Simulation summary

Compound  Symmetry  Theory  Remark  Result  experiment
Hf9InAl2  P4/mmm  DFT (r2SCAN)  -  average atomic basin volume of hafnium from Bader analysis 19.8 Å^3; average atomic basin volume of indium from Bader analysis 26.0 Å^3; average atomic basin volume of aluminum from Bader analysis 21.5 Å^3  -
Co3(PO4)2·H2O  P21/c  r2SCAN+U  -  Pugh's ductility index (B/G) 2.39; longitudinal acoustic velocity 5.62 km s⁻¹; transverse wave speed c_T 2.91 km s⁻¹; mean sound velocity v_m 3.26 km s⁻¹; T_D 435 K; κ_L,min 1.3 W/mK  -
Ca-Ir-Zn-Ga compound Ca2Ir2ZnGa3  Cm, No. 8  DFT (r2SCAN)  -  ΔE_f -0.60 eV/atom  -
betaII-Li2CoSiO4  -  r2SCAN+U shifted to the HSE06 gap  -  RI (long-wavelength limit) 1.68; electronic contribution to the dielectric constant 2.83; 589 nm refractive index 1.70; long-wavelength Δn 0.023; Δn(589 nm) 0.026; V-number 52  -
B1 AgBr  -  DFT (r2SCAN)  -  average atomic basin volume of silver from Bader analysis 20.1 Å^3; average atomic basin volume of bromine from Bader analysis 28.3 Å^3  -
ZrNiAuAl  P63mc  DFT (r2SCAN)  -  worst-axis ρ_0λ 30.5 ×10⁻¹⁶ Ω m²; charge-current spin polarization P_j 26 %  -
Nb-Ni-Zn compound NbNi4Zn3  R-3m, No. 166  DFT (r2SCAN)  metallic, and in good metals electrons carry most of the heat  Pugh's ductility index (B/G) 4.84; longitudinal acoustic velocity 5.06 km s⁻¹; transverse wave speed c_T 2.04 km s⁻¹; mean sound velocity v_m 2.31 km s⁻¹; T_D 297 K; κ_L,min 0.95 W/mK  -
Fe2P5O15  Pc, No. 7  r2SCAN+U shifted to the HSE06 gap  -  computed blueshift of the absorption onset from the bandgap 2.18 eV; direct optical absorption onset E_onset at 10 μm⁻¹ 4.14 eV; absorption coefficient at 589 nm from direct transitions 0.00 per μm; η_max of an ideal 0.5 μm thick solar cell (direct transitions only) 0.6 %  -
BaLaGaO4  P21/m  DFT (r2SCAN)  -  E(VB) − E(VB−1) 0.19 eV  -
C21H10BrClMnNO4  P-1, No. 2  r2SCAN+rVV10  -  first-neighbor distance r(H–C) 1.08 Å; first-neighbor distance r(C–O) 1.15 Å; first-neighbor distance r(N–C) 1.30 Å; shortest C–C distance 1.38 Å; first-neighbor distance r(C–Cl) 1.73 Å; first-neighbor distance r(Mn–C) 1.78 Å  -
Sr-Ag-In compound SrAg3In  Cm, No. 8  DFT (r2SCAN)  -  real part of the dielectric constant at a wavelength of 633 nm -15; imaginary dielectric function ε_2(633 nm) 14  -
Ba3In2O5F2  I4/mmm, No. 139  DFT (r2SCAN)  -  E(VB) − E(VB−1) 0.00 eV  -
K2Ag2ZrSe4  C222  hybrid DFT (HSE06)  -  computed smallest valence-to-conduction band separation at the same k-point 2.70 eV; computed electronic band gap E_g with SOC included 2.40 eV  -
La-Rh-Cu compound La2RhCu3  Pmm2, No. 25  DFT (r2SCAN)  -  volume per atom 20.9 Å3/atom  -
Sr-Ni-Pd-Ga compound SrNiPdGa5  Imm2, No. 44  DFT (r2SCAN)  -  K_0 78 GPa  -
Zr-Mn-Ni compound ZrMn4Ni15  P4/mmm, No. 123  DFT (r2SCAN)  -  ΔE_f -0.23 eV/atom  -
silver iridium bromide (Ag6IrBr12)  R-3, No. 148  r2SCAN+rVV10  -  volume per atom 26.3 Å3/atom  -
CaTiGeO5  C2/c  DFT (r2SCAN)  -  hole effective mass at 31° from the normal to the bc plane 1.5 m_0; m_h at 31° to [001] 4.0 m_0; m_h* along b 9.5 m_0  -
bismuth sulfide (Bi2S3)  C2/m, No. 12  hybrid DFT (HSE06)  -  computed smallest valence-to-conduction band separation at the same k-point 1.29 eV; computed electronic band gap E_g with SOC included 0.62 eV; computed direct band gap with SOC 0.74 eV  Bi2S3 (Pnma): smallest direct gap = 1.7 eV (electrodeposited film), band gap = 1.3 eV (direct)
calcium rhodium oxide (Ca2RhO3)  Immm, No. 71  DFT (r2SCAN)  -  ΔE_f -2.35 eV/atom  -
rubidium thallium calcium fluoride (RbTlCa2F6)  Fm-3m, No. 225  DFT (r2SCAN)  -  electron effective mass m* 0.80 m_0  -
Mo5NiIr4  P4/mmm  DFT (r2SCAN)  -  magnitude of the spin contribution to the nickel magnetic moment in the presence of SOC 0.39 μB; total spin moment M_spin with spin–orbit coupling (SOC) 0.56 μB per formula unit  -
Nb-Pd-Zn compound NbPd15Zn4  P4/mmm, No. 123  DFT (r2SCAN)  -  plasma energy 3.36 eV; rms band velocity at the Fermi level 2.63 ×10⁵ m/s; ρ_0λ product 14.3 ×10⁻¹⁶ Ω m²; ħω_p,min 1.99 eV; plasma frequency along the direction where it is highest 3.87 eV; electrical resistivity times electron mean free path (ρ·λ) for transport along the best axis 11.2 ×10⁻¹⁶ Ω m²  -
Ir-Pd compound IrPd5  P-6m2, No. 187  DFT (r2SCAN)  -  average net Bader charge per Ir atom -0.01 e; average net Bader charge per Pd atom 0.00 e  -
La2ZnMoO6  P-1  r2SCAN+U  -  Weiss constant θ -1.1 K  -
La-Pt-Zn-Al compound La2Pt4Zn3Al  P-4m2, No. 115  DFT (r2SCAN)  -  C_abs/V of a small sphere in water (400–700 nm) 21 μm²/μm³; C_abs/V of a small sphere in water (700–1350 nm) 5.0 μm²/μm³  -
sodium europium manganese hydride (NaEuMnH6)  F-43m, No. 216  DFT (r2SCAN)  -  magnetic moment 0.56 Bohr magnetons per atom  -
Fe-Ni-Pt compound Fe2Ni5Pt4  C2/m, No. 12  DFT (r2SCAN)  -  Fe magnetic moment 3.28 μB  -
vanadium iron silicide (VFe5Si4)  P4/mmm, No. 123  DFT (r2SCAN)  -  3d-projected local density of states at the Fermi level per eV per vanadium atom 1.08; 3d-projected local density of states at the Fermi level per eV per iron atom 0.33; 3p-projected local density of states at the Fermi level per eV per silicon atom 0.044  -
SiHTe  C2/m, No. 12  r2SCAN + spin-orbit coupling  -  spin splitting ΔE_VB 0.00 meV; coefficient α of the SOC-induced valence-band spin splitting 0.00 eV Å; CB spin splitting 0.00 meV; spin-splitting coefficient α for conduction electrons 0.00 eV Å  -
C1b MnRhSb  -  DFT (r2SCAN)  -  11 component of the elastic stiffness tensor in Voigt notation 164 GPa; 12 component of the elastic stiffness tensor in Voigt notation 100 GPa; 44 component of the elastic stiffness tensor in Voigt notation 40.2 GPa  -
calcium rhodium gold nitride (Ca2RhAuN)  P4/mmm, No. 123  DFT (r2SCAN)  -  DOS at the Fermi level 0.35 per eV per atom  -